First-principles data

Formula, System, Method, Remark, "Integrated IR absorption intensity per cell, polarised along the surface normal [km/mol]"
α-cristobalite SiO2(101) surface with 4.9 single silanol groups per nm², "band of the bend of OH bonded to Si (one mode per cell) at the reacting site after the step O-HfCl3* + MeOH → O-HfCl2(OMe)* + HCl (earlier: HfCl4 binds at O-H and loses Cl as HCl), slab model with a cell area of 1.6 nm²", r²SCAN+rVV10, not checked against measurements; the product may have lower forms, 0.7